Computed values

Within rev-vdW-DF2, CH$_{3}$N(CH$_{2}$)CH$_{3}$ on W(110) is found to have a closest C(ads)–W(surf) contact of 2.29 angstrom, a closest N(ads)–W(surf) contact of 2.25 angstrom and a longest C-N bond length in the adsorbate of 1.51 angstrom.